Relaxed structures from a DFT study of O on C's site at the Si core of the Lomer edge dislocation in SiC (F-43m)

They can include metastable forms and reference structures, such as a clean host or a free molecule. Learned potentials proposed many of the starting structures, and made any amorphous part.

The defect in the dipole's cell (C279OSi280, charge +2), relaxed in r2SCAN:
560
Lattice="15.3561 -15.482 -1.5404 15.3562 15.482 1.5401 0 0 12.3218" pbc="T T T"
Si 15.314 -13.818 -0.001
C 13.918 -12.651 -0.001
C 16.974 -12.724 0
Si 15.748 -9.396 0
Si 18.829 -9.439 -0.001
Si 12.737 -9.32 0
Si 9.73 -9.214 -0.001
C 20.432 -8.351 -0.001
C 14.275 -8.263 0
C 17.314 -8.304 0
C 8.186 -8.198 -0.001
C 11.267 -8.206 0
Si 6.647 -5.185 -0.001
Si 9.728 -5.166 0.001
Si 12.736 -5.073 0
Si 15.733 -4.99 0
Si 18.821 -4.947 -0.001
Si 21.966 -4.877 -0.001
Si 25.12 -4.877 0
C 8.165 -4.16 0.005
C 11.187 -4.054 0
C 5.201 -4.044 0.005
C 14.159 -3.905 -0.001
C 17.212 -3.859 0
C 20.338 -3.79 -0.001
C 26.75 -3.79 0
C 23.544 -3.692 -0.001
Si 9.366 -1.048 -0.009
Si 4.173 -0.675 -0.014
Si 12.207 -0.677 -0.005
Si 1.125 -0.58 -0.004
Si 15.253 -0.583 -0.002
Si 18.356 -0.516 -0.001
Si 28.733 -0.515 -0.001
Si 21.551 -0.366 -0.001
Si 25.537 -0.366 -0.001
C 15.072 -14.905 1.539
Si 14.074 -11.563 1.54
Si 17.124 -11.629 1.54
C 18.763 -10.562 1.539
C 15.665 -10.489 1.539
C 12.676 -10.373 1.54
Si 8.188 -7.197 1.54
Si 11.273 -7.19 1.54
Si 14.288 -7.196 1.54
Si 17.326 -7.192 1.54
Si 20.435 -7.2 1.54
Si 23.543 -7.203 1.54
C 6.641 -6.182 1.54
C 9.726 -6.173 1.54
C 12.773 -6.116 1.54
C 15.785 -6.082 1.54
C 18.866 -6.074 1.54
C 21.988 -6.034 1.54
Si 8.226 -3.219 1.54
Si 5.212 -3.061 1.54
Si 11.124 -3.023 1.54
Si 14.04 -2.825 1.54
Si 17.096 -2.759 1.54
Si 20.256 -2.666 1.54
Si 26.832 -2.667 1.54
Si 23.544 -2.537 1.54
O 6.784 -2.122 1.541
C 9.562 -2.047 1.54
C 12.425 -1.756 1.54
C 3.998 -1.746 1.54
C 15.456 -1.669 1.54
C 18.556 -1.611 1.54
C 28.538 -1.61 1.54
C 21.771 -1.481 1.54
C 25.32 -1.48 1.54
Si 10.137 1.446 1.54
Si 6.259 1.461 1.54
Si 3.051 1.603 1.54
Si 13.327 1.602 1.54
Si 16.417 1.662 1.54
Si 19.438 1.756 1.54
Si 27.65 1.758 1.54
Si 22.255 2.082 1.539
Si 24.833 2.083 1.54
C 8.178 2.408 1.54
C 4.792 2.652 1.54
C 11.588 2.656 1.54
C 14.76 2.759 1.54
C 17.814 2.83 1.54
C 20.701 3.046 1.539
C 26.387 3.047 1.54
C 23.544 3.32 1.539
Si 6.622 5.955 1.54
Si 9.75 5.951 1.54
Si 12.901 6.041 1.54
Si 15.982 6.085 1.54
Si 18.992 6.157 1.539
Si 22.002 6.266 1.539
C 8.187 7.113 1.54
C 11.298 7.129 1.54
C 14.417 7.178 1.54
C 17.457 7.219 1.54
C 20.461 7.272 1.539
Si 18.993 10.405 1.542
Si 12.909 10.534 1.54
Si 15.997 10.491 1.539
C 14.521 11.624 1.54
C 17.577 11.579 1.539
Si 15.313 -13.818 3.08
C 13.917 -12.651 3.08
C 16.972 -12.724 3.079
Si 15.748 -9.396 3.08
Si 18.829 -9.439 3.079
Si 12.737 -9.32 3.08
Si 9.73 -9.214 3.08
C 20.432 -8.351 3.08
C 14.275 -8.263 3.08
C 17.314 -8.304 3.079
C 8.186 -8.198 3.081
C 11.267 -8.206 3.079
Si 6.647 -5.185 3.081
Si 9.728 -5.166 3.078
Si 12.736 -5.073 3.08
Si 15.733 -4.99 3.08
Si 18.821 -4.947 3.08
Si 21.966 -4.877 3.08
Si 25.12 -4.877 3.08
C 8.165 -4.16 3.075
C 11.187 -4.054 3.079
C 5.201 -4.044 3.075
C 14.159 -3.905 3.08
C 17.212 -3.859 3.08
C 20.338 -3.79 3.08
C 26.75 -3.79 3.08
C 23.544 -3.692 3.08
Si 9.366 -1.048 3.088
Si 4.173 -0.674 3.094
Si 12.207 -0.677 3.084
Si 1.125 -0.58 3.083
Si 15.253 -0.583 3.081
Si 18.356 -0.516 3.08
Si 28.733 -0.515 3.081
Si 21.551 -0.366 3.08
Si 25.537 -0.366 3.08
C 5.901 0.357 3.058
C 10.463 0.381 3.078
C 2.807 0.515 3.078
C 13.572 0.519 3.08
C 16.662 0.577 3.08
C 19.76 0.672 3.08
C 27.329 0.673 3.08
C 22.725 1.067 3.08
C 24.363 1.067 3.08
Si 8.184 3.591 3.082
Si 4.912 3.77 3.079
Si 11.465 3.766 3.081
Si 14.607 3.852 3.08
Si 17.657 3.916 3.08
Si 20.608 4.095 3.08
Si 26.479 4.097 3.08
Si 23.544 4.282 3.08
C 6.597 4.787 3.08
C 9.774 4.783 3.08
C 12.968 4.922 3.08
C 16.066 4.994 3.08
C 19.054 5.107 3.08
C 22.013 5.267 3.08
C 25.073 5.268 3.08
Si 11.294 8.28 3.08
Si 14.404 8.289 3.08
Si 17.442 8.283 3.08
Si 20.456 8.282 3.08
C 9.743 9.448 3.08
C 12.865 9.408 3.08
C 15.947 9.401 3.08
C 18.96 9.366 3.08
Si 14.638 12.722 3.08
Si 17.694 12.651 3.08
C 16.292 13.817 3.08
Si 7.083 -0.962 3.211
C 15.067 -14.904 4.62
Si 14.073 -11.563 4.62
Si 17.123 -11.629 4.62
C 18.763 -10.563 4.618
C 15.665 -10.489 4.62
C 12.676 -10.373 4.62
Si 8.187 -7.192 4.621
Si 11.272 -7.187 4.618
Si 14.288 -7.196 4.62
Si 17.327 -7.192 4.62
Si 20.435 -7.2 4.62
Si 23.543 -7.203 4.62
C 6.641 -6.178 4.62
C 9.725 -6.17 4.617
C 12.773 -6.116 4.619
C 15.786 -6.082 4.62
C 18.866 -6.074 4.62
C 21.988 -6.034 4.62
Si 8.194 -3.18 4.632
Si 5.236 -3.015 4.633
Si 11.131 -3.018 4.625
Si 14.046 -2.823 4.622
Si 17.099 -2.759 4.621
Si 20.257 -2.666 4.62
Si 26.829 -2.666 4.62
Si 23.543 -2.537 4.62
C 6.768 -2.055 4.62
C 9.6 -2.05 4.622
C 3.929 -1.756 4.622
C 12.443 -1.758 4.621
C 15.463 -1.669 4.62
C 18.559 -1.611 4.62
C 28.529 -1.611 4.62
C 21.771 -1.481 4.62
C 25.317 -1.48 4.62
Si 10.141 1.442 4.626
Si 6.252 1.455 4.637
Si 3.047 1.601 4.622
Si 13.329 1.601 4.622
Si 16.418 1.662 4.621
Si 19.439 1.756 4.62
Si 27.649 1.757 4.62
Si 22.255 2.083 4.62
Si 24.833 2.083 4.62
C 8.178 2.408 4.621
C 4.788 2.65 4.613
C 11.59 2.656 4.62
C 14.761 2.759 4.62
C 17.815 2.83 4.62
C 20.701 3.047 4.62
C 26.387 3.047 4.62
C 23.544 3.32 4.62
Si 6.622 5.954 4.621
Si 9.751 5.951 4.621
Si 12.901 6.041 4.62
Si 15.983 6.085 4.62
Si 18.992 6.157 4.62
Si 22.002 6.266 4.621
C 8.187 7.113 4.62
C 11.298 7.129 4.62
C 14.418 7.178 4.62
C 17.457 7.219 4.62
C 20.461 7.272 4.621
Si 18.993 10.405 4.618
Si 12.909 10.534 4.62
Si 15.996 10.491 4.62
C 14.521 11.624 4.62
C 17.577 11.579 4.621
Si 15.311 -13.817 6.161
C 13.915 -12.65 6.161
C 16.969 -12.722 6.16
Si 15.748 -9.396 6.16
Si 18.83 -9.441 6.16
Si 12.737 -9.319 6.16
Si 9.729 -9.212 6.16
C 20.432 -8.352 6.16
C 14.275 -8.263 6.16
C 17.315 -8.306 6.16
C 8.186 -8.196 6.161
C 11.266 -8.204 6.159
Si 6.647 -5.168 6.162
Si 9.728 -5.165 6.162
Si 12.738 -5.073 6.161
Si 15.735 -4.99 6.161
Si 18.822 -4.947 6.16
Si 21.966 -4.877 6.16
Si 25.12 -4.878 6.16
C 8.185 -4.178 6.16
C 5.18 -4.059 6.159
C 11.194 -4.058 6.16
C 14.163 -3.906 6.161
C 17.214 -3.86 6.16
C 20.339 -3.79 6.16
C 26.748 -3.79 6.16
C 23.544 -3.692 6.16
Si 7.043 -1.027 6.178
Si 9.345 -1.036 6.168
Si 4.171 -0.672 6.166
Si 12.206 -0.675 6.163
Si 1.12 -0.581 6.162
Si 15.254 -0.582 6.161
Si 18.357 -0.516 6.161
Si 28.729 -0.515 6.161
Si 21.551 -0.366 6.16
Si 25.536 -0.365 6.161
C 5.9 0.379 6.161
C 10.476 0.379 6.161
C 2.8 0.518 6.161
C 13.576 0.517 6.161
C 16.664 0.577 6.161
C 19.761 0.673 6.16
C 27.327 0.674 6.16
C 22.725 1.067 6.16
C 24.362 1.068 6.161
Si 8.185 3.588 6.164
Si 4.911 3.767 6.161
Si 11.466 3.766 6.161
Si 14.608 3.853 6.161
Si 17.657 3.916 6.161
Si 20.608 4.096 6.161
Si 26.479 4.097 6.161
Si 23.544 4.283 6.161
C 6.597 4.785 6.16
C 9.776 4.783 6.16
C 12.969 4.922 6.16
C 16.067 4.994 6.16
C 19.054 5.107 6.161
C 22.013 5.267 6.161
C 25.073 5.268 6.161
Si 11.294 8.28 6.16
Si 14.404 8.289 6.16
Si 17.443 8.286 6.159
Si 20.457 8.287 6.161
C 9.743 9.448 6.16
C 12.865 9.408 6.16
C 15.946 9.401 6.16
C 18.961 9.369 6.157
Si 14.631 12.724 6.162
Si 17.682 12.66 6.165
C 16.268 13.814 6.161
C 15.067 -14.904 7.701
Si 14.073 -11.562 7.701
Si 17.123 -11.629 7.701
C 18.763 -10.563 7.703
C 15.664 -10.488 7.701
C 12.675 -10.371 7.701
Si 8.187 -7.188 7.701
Si 11.273 -7.188 7.701
Si 14.289 -7.196 7.701
Si 17.327 -7.193 7.701
Si 20.435 -7.2 7.7
Si 23.543 -7.203 7.7
C 6.64 -6.176 7.701
C 9.731 -6.175 7.701
C 12.776 -6.117 7.701
C 15.787 -6.083 7.701
C 18.867 -6.074 7.701
C 21.988 -6.034 7.701
Si 8.191 -3.179 7.701
Si 5.244 -3.017 7.701
Si 11.131 -3.017 7.701
Si 14.046 -2.823 7.701
Si 17.099 -2.759 7.701
Si 20.257 -2.666 7.701
Si 26.829 -2.666 7.701
Si 23.543 -2.537 7.701
C 6.772 -2.055 7.7
C 9.604 -2.052 7.701
C 3.931 -1.758 7.701
C 12.445 -1.758 7.701
C 15.465 -1.67 7.701
C 18.559 -1.612 7.701
C 28.528 -1.611 7.701
C 21.772 -1.481 7.701
C 25.316 -1.48 7.701
Si 10.142 1.443 7.701
Si 6.241 1.45 7.701
Si 3.046 1.604 7.701
Si 13.33 1.601 7.701
Si 16.419 1.662 7.701
Si 19.439 1.756 7.701
Si 27.648 1.758 7.701
Si 22.255 2.083 7.701
Si 24.832 2.083 7.701
C 8.183 2.411 7.701
C 4.783 2.657 7.701
C 11.593 2.657 7.701
C 14.762 2.76 7.701
C 17.815 2.83 7.701
C 20.701 3.047 7.701
C 26.386 3.048 7.701
C 23.544 3.321 7.701
Si 6.622 5.953 7.701
Si 9.751 5.951 7.701
Si 12.902 6.041 7.701
Si 15.983 6.086 7.7
Si 18.993 6.159 7.701
Si 22.002 6.269 7.701
C 8.187 7.113 7.701
C 11.298 7.129 7.701
C 14.417 7.178 7.7
C 17.457 7.221 7.699
C 20.461 7.274 7.701
Si 18.992 10.408 7.702
Si 12.907 10.534 7.701
Si 15.995 10.492 7.702
C 14.516 11.622 7.701
C 17.568 11.576 7.701
Si 15.313 -13.818 9.24
C 13.917 -12.65 9.241
C 16.972 -12.724 9.242
Si 15.748 -9.396 9.241
Si 18.829 -9.439 9.241
Si 12.737 -9.319 9.242
Si 9.729 -9.211 9.241
C 20.432 -8.351 9.241
C 14.275 -8.263 9.242
C 17.314 -8.304 9.241
C 8.186 -8.196 9.241
C 11.266 -8.204 9.243
Si 6.647 -5.168 9.239
Si 9.728 -5.165 9.239
Si 12.738 -5.073 9.24
Si 15.735 -4.99 9.241
Si 18.822 -4.947 9.241
Si 21.966 -4.877 9.241
Si 25.12 -4.877 9.241
C 8.185 -4.178 9.241
C 5.18 -4.058 9.242
C 11.194 -4.058 9.241
C 14.163 -3.906 9.241
C 17.214 -3.86 9.241
C 20.339 -3.79 9.241
C 26.748 -3.79 9.241
C 23.544 -3.692 9.241
Si 7.043 -1.027 9.222
Si 9.345 -1.036 9.233
Si 4.171 -0.672 9.236
Si 12.206 -0.675 9.239
Si 1.12 -0.581 9.24
Si 15.254 -0.582 9.24
Si 18.357 -0.516 9.241
Si 28.729 -0.515 9.24
Si 21.551 -0.366 9.241
Si 25.536 -0.366 9.241
C 5.9 0.379 9.241
C 10.476 0.379 9.241
C 2.8 0.518 9.241
C 13.576 0.517 9.241
C 16.664 0.577 9.241
C 19.761 0.673 9.241
C 27.327 0.674 9.241
C 22.725 1.067 9.241
C 24.362 1.067 9.241
Si 8.185 3.588 9.238
Si 4.911 3.767 9.241
Si 11.467 3.766 9.24
Si 14.608 3.853 9.241
Si 17.657 3.917 9.241
Si 20.608 4.096 9.241
Si 26.478 4.098 9.241
Si 23.544 4.284 9.241
C 6.597 4.785 9.241
C 9.776 4.783 9.241
C 12.969 4.922 9.241
C 16.068 4.995 9.241
C 19.054 5.108 9.241
C 22.013 5.268 9.241
C 25.073 5.269 9.241
Si 11.294 8.28 9.241
Si 14.403 8.289 9.241
Si 17.442 8.285 9.241
Si 20.457 8.29 9.241
C 9.742 9.448 9.241
C 12.864 9.407 9.241
C 15.944 9.4 9.241
C 18.955 9.365 9.241
Si 14.63 12.723 9.241
Si 17.684 12.661 9.241
C 16.267 13.813 9.241
C 15.072 -14.904 10.782
Si 14.074 -11.563 10.781
Si 17.124 -11.628 10.781
C 18.763 -10.562 10.782
C 15.665 -10.489 10.781
C 12.676 -10.373 10.781
Si 8.187 -7.192 10.781
Si 11.272 -7.187 10.783
Si 14.287 -7.196 10.782
Si 17.326 -7.192 10.781
Si 20.435 -7.2 10.781
Si 23.543 -7.203 10.781
C 6.641 -6.177 10.781
C 9.725 -6.17 10.785
C 12.773 -6.116 10.782
C 15.786 -6.082 10.781
C 18.866 -6.074 10.781
C 21.988 -6.034 10.781
Si 8.194 -3.18 10.769
Si 5.236 -3.015 10.769
Si 11.132 -3.018 10.776
Si 14.046 -2.823 10.78
Si 17.099 -2.759 10.781
Si 20.257 -2.666 10.781
Si 26.829 -2.666 10.781
Si 23.543 -2.537 10.781
C 6.768 -2.055 10.782
C 9.6 -2.049 10.78
C 3.929 -1.756 10.779
C 12.443 -1.758 10.78
C 15.463 -1.669 10.781
C 18.559 -1.611 10.781
C 28.529 -1.611 10.781
C 21.771 -1.481 10.781
C 25.317 -1.48 10.781
Si 10.141 1.442 10.775
Si 6.252 1.455 10.764
Si 3.047 1.601 10.78
Si 13.329 1.601 10.779
Si 16.418 1.662 10.781
Si 19.439 1.756 10.781
Si 27.649 1.758 10.781
Si 22.255 2.083 10.781
Si 24.833 2.083 10.781
C 8.178 2.408 10.781
C 4.788 2.65 10.788
C 11.59 2.656 10.782
C 14.761 2.76 10.781
C 17.815 2.83 10.781
C 20.701 3.047 10.781
C 26.387 3.048 10.781
C 23.544 3.321 10.781
Si 6.622 5.954 10.781
Si 9.751 5.951 10.781
Si 12.901 6.042 10.781
Si 15.983 6.086 10.782
Si 18.992 6.159 10.781
Si 22.002 6.269 10.781
C 8.187 7.113 10.781
C 11.298 7.129 10.781
C 14.417 7.179 10.782
C 17.457 7.221 10.782
C 20.461 7.274 10.781
Si 18.992 10.408 10.78
Si 12.907 10.534 10.781
Si 15.995 10.492 10.78
C 14.516 11.622 10.781
C 17.568 11.576 10.781
Si 7.083 -0.961 12.19
C 5.901 0.358 12.344
C 10.463 0.381 12.323
C 2.807 0.515 12.323
C 13.572 0.519 12.321
C 16.662 0.577 12.321
C 19.76 0.672 12.321
C 27.329 0.673 12.321
C 22.726 1.067 12.321
C 24.363 1.067 12.321
Si 8.184 3.591 12.319
Si 4.912 3.77 12.323
Si 11.465 3.766 12.321
Si 14.607 3.853 12.321
Si 17.657 3.916 12.321
Si 20.608 4.095 12.321
Si 26.479 4.097 12.321
Si 23.544 4.283 12.321
C 6.597 4.787 12.322
C 9.774 4.783 12.321
C 12.968 4.922 12.322
C 16.066 4.994 12.322
C 19.054 5.107 12.321
C 22.013 5.267 12.321
C 25.073 5.268 12.321
Si 11.294 8.28 12.322
Si 14.404 8.289 12.322
Si 17.443 8.286 12.323
Si 20.457 8.287 12.321
C 9.743 9.448 12.322
C 12.865 9.408 12.322
C 15.946 9.401 12.322
C 18.961 9.369 12.324
Si 14.631 12.724 12.32
Si 17.682 12.66 12.317
C 16.268 13.814 12.321
